{"compound": "Ba3HfZr2P6", "space_group": "No. 12", "method": "PBEsol", "DOS within ~0.4 eV of EF [states/eV per atom]": 0.233, "shear modulus (VRH average) [GPa]": 44.77, "VRH Young's modulus [GPa]": 112.5, "maximum zone-centre vibrational frequency of the computational cell [cm^-1]": 313.3, "mixing energy relative to BaZrP2 and BaHfP2 in the R-3m structure [meV per atom]": 0.340, "polycrystalline Poisson's ratio ν (Hill average)": 0.257}